When CaF2 (calcium fluoride) (Fm-3m, #225) (fluorite-type structure, in shear on (001) along [110], other stresses relaxed) is calculated with r2SCAN (remark: this method missed its lab check; in r2SCAN an instability sets in before the peak), the ideal shear strength (first peak of the true stress) is 6.32 GPa and the ratio of the ideal strength to the shear modulus is 0.179.
We ran HSE06 on r2SCAN geometries on Ge (germanium) (Fd-3m, #227) (in shear on (111) along [1-10], other stresses relaxed) (remark: the same calculation in r2SCAN missed its lab check; a rough estimate, from a coarse k-mesh) and found that its ideal shear strength (estimated at r2SCAN's peak strain) is 7.72 GPa.
We ran HSE06 on r2SCAN geometries on an ordered alloy formed by replacing 1 out of every 16 Si atoms with Ti in Si (silicon) (Fd-3m, #227) (neutral Si15Ti cell of symmetry F-43m, in shear on (111) along [11-2], other stresses relaxed) (remark: not checked against measurements; a rough estimate, from a coarse k-mesh; the structure may change to another form before the highest stress; the functionals may not fail in the same way; earlier instabilities weren't tested) and found that its ideal shear strength (estimated at r2SCAN's peak strain) is 6.37 GPa.
When an ordered alloy formed by replacing 1 out of every 16 C atoms with Ga in C (carbon) (Fd-3m, #227) (neutral C15Ga cell of symmetry F-43m, in shear on (111) along [11-2], other stresses relaxed) is calculated with PBEsol (remark: not checked against measurements; earlier instabilities weren't tested), the ideal shear strength (first peak of the true stress) is 51.1 GPa, the engineering shear strain at the peak stress is 24.5 % and the change in the ideal shear strength from the pure host's is -45.7 %.